DFT results

| formula | symmetry | case | functional | result |
|---|---|---|---|---|
| InN(11-20) slab | - | 7.1 Å film | MACE-MPA-0 (machine-learned potential) | specific surface energy 1.3 J m⁻² |
| SnGe | F-43m | (110) surface, 10.8 Å film, hydrogen-capped | GGA-PBEsol | E_vac − E_CBM 3.9 eV |
| HfSnS4(110) slab | Imma | 5.2 Å film | DFT-LDA | VBM depth below vacuum 6.1 eV |
| LaRu3Si2 | P6/mmm | Ga substituting for Si, 25% Ga | r²SCAN | electronic density of states near the Fermi level (within about 0.4 eV) 0.831 states/eV per atom |